Computed values

Task: estimate the DFT (r2SCAN) result for TaNa7O6 (R3, rhombohedral).
Answer: compression modulus 74 GPa

Q: What does DFT (r2SCAN) give for Co8Cu9Se16 (I-42m, tetragonal)?
A: The compression modulus is 40 GPa.

Task: estimate the DFT (r2SCAN) result for InCs5Te3 (P1, triclinic).
Answer: compression modulus 9 GPa

Task: estimate the r²SCAN+U result for V2SiO4 (Fddd, orthorhombic).
Answer: compression modulus 145 GPa